Computed values

HSEsol predicts that Sc2CO in P3m1, No. 156 (in the Ga2CO lattice) has a computed smallest direct gap of 2.088 eV.

GFN1-xTB (tight binding) predicts that a free-standing 2D crystal of WNbSe4 has a density of states within about 0.2 eV of the Fermi level of 0.687 states/eV per atom.